Within scalar-relativistic r2SCAN, a single gas-phase pair of neutral Mg and Ti atoms (lowest electronic state identified) is found to have an E(next) − E(lowest) for the electron configurations found at R = 0.9 Å of 0.26 eV, an E(next) − E(lowest) for the electron configurations found at R = 1 Å of 0.96 eV, an E(next) − E(lowest) for the electron configurations found at R = 1.1 Å of 0.85 eV, an E(next) − E(lowest) for the electron configurations found at R = 1.2 Å of 0.57 eV, an E(next) − E(lowest) for the electron configurations found at R = 1.3 Å of 0.37 eV and an E(next) − E(lowest) for the electron configurations found at R = 1.4 Å of 0.19 eV. an isolated pair of neutral Sc and I atoms (lowest electronic state found) was studied in scalar-relativistic r2SCAN, where its E(next) − E(lowest) for the electron configurations found at R = 0.3 Å equals 0.29 eV, its E(next) − E(lowest) for the electron configurations found at R = 0.35 Å equals 0.60 eV, its E(next) − E(lowest) for the electron configurations found at R = 0.45 Å equals 0.18 eV, its E(next) − E(lowest) for the electron configurations found at R = 1 Å equals 0.28 eV, its E(next) − E(lowest) for the electron configurations found at R = 1.1 Å equals 0.40 eV and its E(next) − E(lowest) for the electron configurations found at R = 1.2 Å equals 0.43 eV. an isolated pair of neutral Mg and Ni atoms (lowest electronic state found) was studied in scalar-relativistic r2SCAN, where its E(next) − E(lowest) for the electron configurations found at R = 1 Å equals 0.18 eV, its E(next) − E(lowest) for the electron configurations found at R = 1.1 Å equals 0.39 eV, its E(next) − E(lowest) for the electron configurations found at R = 1.2 Å equals 0.63 eV, its E(next) − E(lowest) for the electron configurations found at R = 1.3 Å equals 0.90 eV, its E(next) − E(lowest) for the electron configurations found at R = 1.6 Å equals 0.61 eV and its E(next) − E(lowest) for the electron configurations found at R = 1.8 Å equals 0.04 eV. Within scalar-relativistic r2SCAN, an isolated pair of neutral V and In atoms (lowest electronic state found) is found to have an E(next) − E(lowest) for the electron configurations found at R = 1 Å of 0.47 eV, an E(next) − E(lowest) for the electron configurations found at R = 1.1 Å of 0.18 eV, an E(next) − E(lowest) for the electron configurations found at R = 1.2 Å of 0.06 eV, an E(next) − E(lowest) for the electron configurations found at R = 1.3 Å of 0.11 eV, an E(next) − E(lowest) for the electron configurations found at R = 1.4 Å of 0.27 eV and an E(next) − E(lowest) for the electron configurations found at R = 1.5 Å of 0.39 eV. a single gas-phase pair of neutral Ta and Au atoms (lowest electronic state identified) was studied in scalar-relativistic r2SCAN, where its E(next) − E(lowest) for the electron configurations found at R = 0.45 Å equals 0.01 eV, its E(next) − E(lowest) for the electron configurations found at R = 0.5 Å equals 0.78 eV, its E(next) − E(lowest) for the electron configurations found at R = 0.6 Å equals 0.42 eV, its E(next) − E(lowest) for the electron configurations found at R = 0.7 Å equals 0.08 eV, its E(next) − E(lowest) for the electron configurations found at R = 0.8 Å equals 0.22 eV and its E(next) − E(lowest) for the electron configurations found at R = 0.9 Å equals 0.16 eV. a single gas-phase pair of neutral Kr and Cs atoms (lowest electronic state identified) was studied in scalar-relativistic r2SCAN, where its E(next) − E(lowest) for the electron configurations found at R = 0.35 Å equals 0.73 eV, its E(next) − E(lowest) for the electron configurations found at R = 0.4 Å equals 0.61 eV, its E(next) − E(lowest) for the electron configurations found at R = 0.5 Å equals 0.35 eV, its E(next) − E(lowest) for the electron configurations found at R = 0.9 Å equals 0.89 eV, its E(next) − E(lowest) for the electron configurations found at R = 1 Å equals 0.50 eV and its E(next) − E(lowest) for the electron configurations found at R = 1.1 Å equals 0.07 eV. Within scalar-relativistic r2SCAN, a single gas-phase pair of neutral Ca and Ba atoms (lowest electronic state identified) is found to have an E(next) − E(lowest) for the electron configurations found at R = 2.6 Å of 0.50 eV, an E(next) − E(lowest) for the electron configurations found at R = 2.8 Å of 0.48 eV, an E(next) − E(lowest) for the electron configurations found at R = 3 Å of 0.45 eV and an E(next) − E(lowest) for the electron configurations found at R = 3.25 Å of 0.17 eV. Within scalar-relativistic r2SCAN, a single gas-phase pair of neutral N and V atoms (lowest electronic state identified) is found to have an E(next) − E(lowest) for the electron configurations found at R = 0.9 Å of 0.46 eV, an E(next) − E(lowest) for the electron configurations found at R = 1 Å of 0.85 eV, an E(next) − E(lowest) for the electron configurations found at R = 1.1 Å of 0.28 eV, an E(next) − E(lowest) for the electron configurations found at R = 1.2 Å of 0.33 eV, an E(next) − E(lowest) for the electron configurations found at R = 1.3 Å of 0.60 eV and an E(next) − E(lowest) for the electron configurations found at R = 1.4 Å of 0.40 eV. a single gas-phase pair of neutral Al and Tc atoms (lowest electronic state identified) was studied in scalar-relativistic r2SCAN, where its E(next) − E(lowest) for the electron configurations found at R = 1.8 Å equals 0.19 eV, its E(next) − E(lowest) for the electron configurations found at R = 2 Å equals 0.87 eV and its E(next) − E(lowest) for the electron configurations found at R = 2.2 Å equals 0.54 eV. Within scalar-relativistic r2SCAN, an isolated pair of neutral P and Ni atoms (lowest electronic state found) is found to have an E(next) − E(lowest) for the electron configurations found at R = 0.4 Å of 0.93 eV, an E(next) − E(lowest) for the electron configurations found at R = 0.7 Å of 0.33 eV, an E(next) − E(lowest) for the electron configurations found at R = 0.8 Å of 0.06 eV, an E(next) − E(lowest) for the electron configurations found at R = 0.9 Å of 0.46 eV, an E(next) − E(lowest) for the electron configurations found at R = 1 Å of 0.99 eV and an E(next) − E(lowest) for the electron configurations found at R = 1.2 Å of 0.62 eV. an isolated pair of neutral Ru and Xe atoms (lowest electronic state found) was studied in scalar-relativistic r2SCAN, where its E(next) − E(lowest) for the electron configurations found at R = 1.3 Å equals 0.47 eV, its E(next) − E(lowest) for the electron configurations found at R = 1.4 Å equals 0.97 eV, its E(next) − E(lowest) for the electron configurations found at R = 1.5 Å equals 0.58 eV, its E(next) − E(lowest) for the electron configurations found at R = 1.6 Å equals 0.16 eV, its E(next) − E(lowest) for the electron configurations found at R = 1.8 Å equals 0.07 eV and its E(next) − E(lowest) for the electron configurations found at R = 2 Å equals 0.09 eV. Within scalar-relativistic r2SCAN, a single gas-phase pair of neutral P and Mo atoms (lowest electronic state identified) is found to have an E(next) − E(lowest) for the electron configurations found at R = 0.7 Å of 0.43 eV, an E(next) − E(lowest) for the electron configurations found at R = 0.8 Å of 0.57 eV, an E(next) − E(lowest) for the electron configurations found at R = 0.9 Å of 0.15 eV, an E(next) − E(lowest) for the electron configurations found at R = 1 Å of 0.96 eV, an E(next) − E(lowest) for the electron configurations found at R = 1.1 Å of 0.22 eV and an E(next) − E(lowest) for the electron configurations found at R = 1.2 Å of 0.61 eV. Within scalar-relativistic r2SCAN, a single gas-phase pair of neutral Si and Ti atoms (lowest electronic state identified) is found to have an E(next) − E(lowest) for the electron configurations found at R = 0.15 Å of 0.39 eV, an E(next) − E(lowest) for the electron configurations found at R = 0.2 Å of 0.16 eV, an E(next) − E(lowest) for the electron configurations found at R = 0.25 Å of 0.60 eV, an E(next) − E(lowest) for the electron configurations found at R = 0.3 Å of 0.85 eV, an E(next) − E(lowest) for the electron configurations found at R = 0.7 Å of 0.60 eV and an E(next) − E(lowest) for the electron configurations found at R = 0.8 Å of 0.02 eV. Within scalar-relativistic r2SCAN, a single gas-phase pair of neutral Si and Cl atoms (lowest electronic state identified) is found to have an E(next) − E(lowest) for the electron configurations found at R = 0.15 Å of 0.90 eV, an E(next) − E(lowest) for the electron configurations found at R = 0.35 Å of 0.37 eV, an E(next) − E(lowest) for the electron configurations found at R = 0.5 Å of 0.31 eV, an E(next) − E(lowest) for the electron configurations found at R = 0.6 Å of 0.95 eV, an E(next) − E(lowest) for the electron configurations found at R = 0.8 Å of 0.60 eV and an E(next) − E(lowest) for the electron configurations found at R = 0.9 Å of 0.68 eV. a single gas-phase pair of neutral Zn and Tc atoms (lowest electronic state identified) was studied in scalar-relativistic r2SCAN, where its E(next) − E(lowest) for the electron configurations found at R = 1.2 Å equals 0.40 eV, its E(next) − E(lowest) for the electron configurations found at R = 1.3 Å equals 0.83 eV, its E(next) − E(lowest) for the electron configurations found at R = 1.4 Å equals 0.01 eV, its E(next) − E(lowest) for the electron configurations found at R = 1.5 Å equals 0.69 eV, its E(next) − E(lowest) for the electron configurations found at R = 1.8 Å equals 0.58 eV and its E(next) − E(lowest) for the electron configurations found at R = 2 Å equals 0.06 eV. Within scalar-relativistic r2SCAN, a single gas-phase pair of neutral Ne and Sc atoms (lowest electronic state identified) is found to have an E(next) − E(lowest) for the electron configurations found at R = 1.6 Å of 0.43 eV, an E(next) − E(lowest) for the electron configurations found at R = 1.8 Å of 0.20 eV, an E(next) − E(lowest) for the electron configurations found at R = 2 Å of 0.07 eV, an E(next) − E(lowest) for the electron configurations found at R = 2.2 Å of 0.01 eV, an E(next) − E(lowest) for the electron configurations found at R = 2.4 Å of 0.06 eV and an E(next) − E(lowest) for the electron configurations found at R = 2.6 Å of 0.08 eV.